The band of the Si-H stretch of SiH bonded to three Si (one mode per cell) at the reacting site after the step NH3(g) → NH2* + H* (at two bonded surface atoms (bare Si and bare Si)) on otherwise H-covered Si(110) (1.3 nm² cell) was studied in DFT (PBEsol) (remark: the product may have lower forms), where its harmonic wavenumber equals 2081 cm-1. Within r2SCAN+rVV10, the band of the bend of NH bonded to three Al (the highest in wavenumber of 4 such; one mode per cell) at the reacting site after the step N-H* + SiMe3(NMe2) → N-SiMe3* + HNMe2 on AlN(10$\bar{1}$0) with NH$_{2}$ and H coadsorbed one per site on all first-layer Al and N atoms respectively (0.9 nm² cell) (remark: the product may have lower forms) is found to have a harmonic wavenumber of 1040 cm-1 and a harmonic wavenumber with D in place of H of 793 cm-1. The band of the torsion of OH bonded to Ge (one mode per cell) at the reacting site after the step O-H* + Hf(NMe2)4 → O-Hf(NMe2)3* + HNMe2 on fully passivated Ge(100)-2×1 with one OH on each dimer atom along one side of the row and one H on each along the other (1.3 nm² cell) was studied in DFT (PBEsol) (remark: the product may have lower forms), where its harmonic wavenumber equals 788 cm-1. Within PBEsol at r2SCAN's lattice, substitutional Li on the Ga site ($\mathrm{Li_{Ga}}$) in GaN (charge 0, Cs but nearly C3v symmetry, local vibrational mode: the highest of 5, mainly a stretch of N-Li, in a phonon gap) (remark: its lab check passed, but had no case like this) is found to have a harmonic wavenumber of 461 cm-1. Within DFT (PBEsol), the band of the O-H stretch of hydrogen-bonded OH bonded to Si (one mode per cell) at the reacting site before the step Hf-O-H* + SiH3(NiPr2) → Hf-O-SiH3* + HNiPr2 (earlier: HfCl4 binds at O-H and loses Cl as HCl, then H2O replaces the grafted group's Cl with OH, releasing HCl (three times)) on α-cristobalite SiO$_{2}$(101) surface with 4.9 single silanol groups per nm² (1.6 nm² cell) (remark: such values missed their lab check in r2SCAN+rVV10) is found to have a harmonic wavenumber of 3110 cm-1. The N-H pair ($\mathrm{N_{C}}$–$\mathrm{H_{i}}$) in 4H-SiC (4H polytype, charge 0, Cs symmetry, local vibrational mode: the 3rd highest of 4) was studied in PBEsol at r2SCAN's lattice, where its harmonic wavenumber equals 1272 cm-1. The band of the rock of NH2 bonded to Si (9 modes per cell) on (0001) face of beta-Si$_{3}$N$_{4}$ carrying 6.0 NH$_{2}$ sites and 6.0 NH sites per nm² (1.5 nm² cell) was studied in rev-vdW-DF2 (remark: such values missed their lab check in r2SCAN+rVV10), where its harmonic wavenumber (intensity-weighted mean) equals 859 cm-1. Within HSE06 at r2SCAN's lattice, substitutional Mg on the Hf site ($\mathrm{Mg_{Hf}}$) in monoclinic HfO$_{2}$ (charge 0, C1 symmetry, local vibrational mode: the only one, mainly a stretch of O-O) (remark: its lab check passed, but had no case like this; may lie within the host's longitudinal optical band) is found to have a harmonic wavenumber of 944 cm-1. Within HSE06 hybrid DFT, substitutional C on the S site ($\mathrm{C_{S}}$) in 2H-WS$_{2}$ in P6$_{3}$/mmc, #194 (2H polytype, at the measured lattice, charge 0, C3v symmetry, local vibrational mode: the 2nd highest of 2) is found to have a harmonic wavenumber of 651 cm-1. The band of the bend of OH bonded to Si (mixed with the antisymmetric Si-N stretch of NH bonded to two Si; the 2nd highest in wavenumber of 3 such; one mode per cell) on amorphous Si$_{2}$N$_{2}$O surface terminated with 1.7 NH$_{2}$, 3.4 OH and 3.4 NH groups per nm² (1.2 nm² cell) was studied in rev-vdW-DF2 (remark: such values missed their lab check in r2SCAN+rVV10; one small patch, and a learned potential made the glass), where its harmonic wavenumber equals 910 cm-1. Within PBEsol at r2SCAN's lattice, the H-O pair ($\mathrm{H_{i}}$–$\mathrm{O_{i}}$) in α-Al$_{2}$O$_{3}$ in R$\bar{3}$c, #167 (charge +1, C1 symmetry, local vibrational mode: the highest of 4, mainly a stretch of O-H) (remark: rough, as the stretch pulls hard on its neighbours) is found to have a harmonic wavenumber (80-site cell, one k-point) of 1899 cm-1. Within ωB97X-D3(BJ), gaseous GeFI2⁻ (singlet, anion of: fluorodiiodogermyl radical) is found to have a harmonic wavenumber (mode 1 of 6 in ascending order) of 59 cm-1, a harmonic wavenumber (mode 2 of 6 in ascending order) of 134 cm-1, a harmonic wavenumber (mode 3 of 6 in ascending order) of 146 cm-1, a harmonic wavenumber (mode 4 of 6 in ascending order) of 207 cm-1, a harmonic wavenumber (mode 5 of 6 in ascending order) of 220 cm-1 and a harmonic wavenumber (mode 6 of 6 in ascending order) of 589 cm-1.